Cd2Sn2AsP3 [#5] was studied in Boltzmann equation in r²SCAN, where its fraction of the phonon thermal conductivity carried by interband tunneling at 300 K (r2SCAN BTE) equals 0.40 %, its highest-to-lowest directional ratio of lattice thermal conductivity κ_l at 300 K obtained by solving the BTE with r2SCAN force constants equals 1.16, its smallest eigenvalue of the κ_L tensor at 300 K (r2SCAN-BTE) equals 11.93 W/(m·K), its average frequency-normalised phonon linewidth at 300 K (Boltzmann transport, r2SCAN) equals 0.88 % and its orientationally averaged κ_lat at 300 K from r2SCAN equals 12.8 W/(m·K).
Within rev-vdW-DF2, W2N [I41/amd] is found to have a formation energy per atom of -0.19 eV/atom. Measurements on W2N (Fm-3m) find a formation enthalpy of -71.9 kJ/mol, or -0.248 eV/atom.
Within DFT (PBEsol), the (331) surface of half-Heusler MgPdSb is found to have a surface formation energy of 1.00 J/m^2.
Within HSE06 hybrid DFT, Ba3Mg3(TeO6)(PO4)2 [P321] is found to have a net magnetization of 0.00 Bohr magnetons per atom.
The (01-12) surface of Li3MgZn [#160] was studied in r2SCAN meta-GGA, where its surface formation energy equals 0.64 J/m^2.
Within r2SCAN meta-GGA, Ca3Cr2Si4O14 [C2/c] is found to have a D_calc of 3.51 g/cm3, a formation energy with respect to competing phases of 55 meV/atom and a cohesive energy of 6.14 eV/atom.
Cu2InGaTeS3 [#1] was studied in Boltzmann equation in r²SCAN, where its fraction of the phonon thermal conductivity carried by interband tunneling at 300 K (r2SCAN BTE) equals 1.66 %, its highest-to-lowest directional ratio of lattice thermal conductivity κ_l at 300 K obtained by solving the BTE with r2SCAN force constants equals 1.10, its smallest eigenvalue of the κ_L tensor at 300 K (r2SCAN-BTE) equals 5.51 W/(m·K), its average frequency-normalised phonon linewidth at 300 K (Boltzmann transport, r2SCAN) equals 2.54 % and its average κ_L at 300 K (BTE, r2SCAN) equals 5.84 W/(m·K).
SrGa2As2O7 [R32] was studied in Boltzmann equation in r²SCAN, where its average frequency-normalised phonon linewidth at 300 K (Boltzmann transport, r2SCAN) equals 26.20 %.
Within r2SCAN meta-GGA, gugiaite (Ca2BeSi2O7) is found to have a d_h of 0.0 pC/N, a highest piezoelectric charge constant in shear of 10.0 pC/N and a highest piezoelectric coupling k² for thickness-shear vibration of 6.0 %.
ordered Mg0.5Hg0.5O [#166] was studied in ensemble Monte Carlo (on r²SCAN's valleys corrected by HSE06) (remark: with imaginary phonons left out), where its maximum electron drift velocity (T = 600 K) equals 1.297 10⁷ cm/s, its field E at which electron v_d reaches 90% of v_max at 600 K equals 260 kV/cm, its Monte Carlo electron mobility along the field at 600 K equals 75 cm²/(V s), its electron ⟨E⟩ at 100 kV/cm, 600 K equals 0.100 eV, its 600 K electron v_avg from x = 0 to 50 nm under an applied field of 100 kV/cm equals 0.60 10⁷ cm/s and its electron v_d at 100 kV/cm, 600 K equals 0.63 10⁷ cm/s.
Within r²SCAN+rVV10, Mg2Cd2Te3Se [#115] is found to have a D_calc of 4.77 g/cm3, a formation energy with respect to competing phases of 22 meV/atom and a cohesive energy of 2.92 eV/atom.
Within r2SCAN meta-GGA, TiSn4O10 [#136] (temperature: 300) is found to have a lattice contribution to the c-axis thermal conductivity at 300 K from Boltzmann transport theory at the r2SCAN level of 21.64 W/(m·K).
PrCrB4 [#55] was studied in r2SCAN meta-GGA, where its formation energy per atom equals -0.52 eV/atom.
CsLi2P [#59] was studied in r²SCAN+rVV10, where its formation energy per atom equals -0.66 eV/atom.
Within r2SCAN meta-GGA, GaThSbO6 [#149] is found to have a lattice thermal conductivity along the most conductive direction at 300 K (BTE, r2SCAN) of 10.05 W/(m·K).
SrCeO3 [#62] was studied in r²SCAN, of the electrons alone, at long wavelengths, where its birefringence Δn equals 0.021 and its index of refraction (n) equals 2.181.
Ba4In2O7 [P21/c] was studied in r²SCAN with the gap of HSE06, with independent particles, where its largest principal static electronic refractive index n(0) equals 1.97 and its E_0 (Wemple-DiDomenico model) equals 8.4 eV.
Within r²SCAN+rVV10, from the optical spectrum, La4GeTe3 [Pm-3m] is found to have an ω_p,intra of 3.47 eV.
Within r2SCAN meta-GGA, CaZn(CO3)2 [#148] is found to have a formation energy per atom of -2.00 eV/atom.
Within r2SCAN meta-GGA, Ba2Cu2CoO2S2 [I4/mmm] is found to have a K_0 of 85 GPa.
ThCu2In [Fm-3m] was studied in r2SCAN meta-GGA, where its D_calc equals 10.02 g/cm3, its formation energy with respect to competing phases equals 51 meV/atom, its cohesive energy equals 4.29 eV/atom and its density of states at the Fermi level equals 0.43 per eV per atom.
The (110) surface of ZnSnSb2 [I-42d] was studied in r²SCAN+rVV10, where its surface formation energy equals 0.66 J/m^2.
AuAsS [#29] was studied in r²SCAN+rVV10, where its electron effective mass for density of states calculations equals 0.70 m0, its DOS effective mass m_d* for holes equals 1.33 m0, its closest approach in energy of the next band to the lowest conduction band in the vicinity of the CBM equals 0.14 eV, its electron effective mass in the lightest direction equals 0.25 m0, its m*_e along the heaviest axis equals 0.64 m0 and its energy separation between the CBM and the opposite-spin conduction band edge equals 0.00 eV.
La3CuCl3 [#221] was studied in r²SCAN+rVV10, where its K_0 equals 52 GPa.